- MgCdTeS (Pm), +5.4% shear strain between [001] and [010]: HSE06 calculated band gap 1.87 eV
- Ba4BiAsO8 (Cmmm), -0.75% uniaxial strain along [100]: r2SCAN+D3(BJ)+SOC strain energy per atom 0.393 meV atom⁻¹, σ (uniaxial, tension positive) -1.020 GPa
- Ta4ZrRh (P4/mmm): r2SCAN mean atomic volume 18.0 Å^3/atom
- Sn3SSe2 (C2/c), at the lattice parameters of Pb3SSe2: PBEsol lowest Γ-point phonon frequency excluding acoustic modes (imaginary reported as negative) -73.29 cm^-1
- Ta4AsP7 (P1): optB88-vdW (remark: doubtful: it includes the strain energy of another functional's geometry) ΔE_mix vs. C2/m TaP2 and C2/m TaAs2 8.511 meV atom⁻¹
- CaY2F8 (C2/m): r2SCAN electron effective mass m* 0.65 m_0
- Ti4MoPd3 (P4/mmm): PBEsol bulk elastic modulus 175 GPa
- Mg3Sc4Al (P4/mmm): WC near-Fermi-level density of states (DOS, window half-width ≈ 0.2 eV) 1.003 states/eV per atom
- LaRu2In2B (P4/mmm): HSE06 ΔE_f -0.50 eV per atom
- K2AuBi (Cmcm): HSE06 ΔE_f -0.48 eV per atom
- InGa2AlP4 (I-4): LDA ΔE_mix vs. I-42m In3AlP4 and I-42m Ga3AlP4 5.904 meV atom⁻¹
- Sc3TaO7 (C2221): PET-OMAD-S (machine-learned potential) mean atomic volume 11.5 Å^3/atom
- SrRh2As2 (I4/mmm): AM05 mean atomic volume 19.3 Å^3/atom
- Mo2WAl (Fm-3m): PET-OMAD-S (machine-learned potential) Hill-averaged shear modulus G_H 47.92 GPa, Young's modulus (Voigt–Reuss–Hill average) 134.2 GPa, elastic stiffness coefficient c11 245.2 GPa, elastic stiffness coefficient c12 214.0 GPa, elastic stiffness coefficient c44 97.02 GPa, polycrystalline Poisson's ratio ν (Hill average) 0.400
- InGa3Sb2As2 (R3m): PBEsol mean atomic volume 27.0 Å^3/atom
- CaLi2In (Fm-3m), at the lattice parameters of CaAu2In: PBEsol room-temperature resistivity 32.1 μΩ·cm